Computed values

Mg3ZnO4 (space group Cmmm), (241) surface, ending in Mg3ZnO4 over Mg3ZnO4
functional: r2SCAN
outward relaxation of surface O atoms relative to the slab center: -0.05 Å
outward relaxation of surface Mg atoms relative to the slab center: -0.14 Å
outward relaxation of surface Zn atoms relative to the slab center: -0.12 Å

HfGe (space group Fm-3m, cubic), (110) surface plane, terminated by half a plane of HfGe over HfGe
functional: r2SCAN
outward relaxation of surface Hf atoms relative to the slab center: -0.35 Å
outward relaxation of surface Ge atoms relative to the slab center: 0.08 Å

BiAlO<sub>3</sub> (space group R3m, rhombohedral), (11-20) surface plane, terminated by O over BiAlO
functional: r2SCAN
outward relaxation of surface O atoms relative to the slab center: -0.09 Å

YSnF7 (space group P21/c), (10-1) surface, ending in YF2 over 3 F
functional: r2SCAN
outward relaxation of surface F atoms relative to the slab center: 0.08 Å
outward relaxation of surface Y atoms relative to the slab center: -0.48 Å